{"compound": "Ag3CuAl2", "space_group": "P3m1", "method": "GGA-PBEsol", "DOS near EF (about ±0.4 eV) [states/eV per atom]": 0.298}
{"compound": "Ba2AuIn4Ge3", "space_group": "C222", "system": "Bi substituting for Ge (4-fold site), 1 in 9", "method": "GGA-PBEsol", "DOS near EF (about ±0.4 eV) [states/eV per atom]": 0.392}